Simulation summary

r²SCAN gives P6_3mc GaN (stress-free, lowest unconstrained path found for polarization reversal in 48 formula units) (remark: not checked against measurements) a barrier height for polarization switching of 120.0 meV per formula unit.
transition-state theory on r2SCAN+rVV10 predicts that the etch step CF3I(g) → CF3 (on 1 O and 1 Ti) + I (on 1 Ti) (CF3I breaking its C-I bond) on bare rutile TiO2(110) (1.15 nm² cell) (remark: not checked against measurements; sensitive to the slab's thickness) has a log10 of the reaction rate per free site (s⁻¹) from the gas at 1 Torr and 25 °C of -22.4, a log10 of the reaction rate per free site (s⁻¹) from the gas at 1 Torr and 250 °C of -12.1, a log10 of the reaction rate per free site (s⁻¹) from the gas at 1 Torr and 600 °C of -6.5, a log10 of the rate constant (s⁻¹) from the adsorbed state at 25 °C of -20.9, a log10 of the rate constant (s⁻¹) from the adsorbed state at 250 °C of -6.5 and a log10 of the rate constant (s⁻¹) from the adsorbed state at 600 °C of 1.2.
ωB97M-V//ωB97X-D3(BJ) gives the gas-phase dissociation BCl2(OiPr)⁻ → BCl(OiPr) + Cl⁻ (remark: not checked against measurements; the ion is at best metastable; a dipole-bound anion wouldn't show in this basis) a dissociation energy (T = 0 K) of 1.26 eV.
rev-vdW-DF2 predicts that Al(pentane-2,4-dionato)Cl₂ adsorbate on IrAl(110) with mixed Al/Ir termination (acac: acetylacetonate) (remark: this method missed its lab check; some starts fell apart, so it may be short-lived) has a chemisorption or physisorption energy (negative if bound) of -1.81 eV and an energy of formation from Al(s), CH₄(g), H₂O(g), HCl(g) and H₂(g) of -0.71 eV.